Computed values

When the reaction O-[C3H9Si]* + Hf(OiPr)4 → O-Hf(OiPr)3* + [C3H9Si]OiPr (Hf(OiPr)4 = tetraisopropoxohafnium) at a full inhibitor layer of (dimethylamino)trimethylsilane (bound by SiMe3(NMe2) + H* → SiC3H9* + C2H7N; 2.8 per nm²) on amorphous SiO2 with 4.1×10¹⁴ OH/cm² (in-plane cell area 1.45 nm²) is calculated with optB88-vdW//r2SCAN+rVV10 (remark: not checked against measurements; an unconfirmed saddle; one patch of a glass that a learned potential made; the slab has a lower form), the TS energy relative to separated reactants is 0.89 eV and the energy barrier with respect to the adsorbed state is 2.08 eV.